Computed values

Calculations on Ga2AlCrSe6 (space group C2/c) with DFT-r2SCAN yield a mean Bader charge (Ga) of 1.11 e, a mean Bader charge (Al) of 2.23 e, a mean Bader charge (Cr) of 1.28 e and a mean Bader charge (Se) of -0.96 e.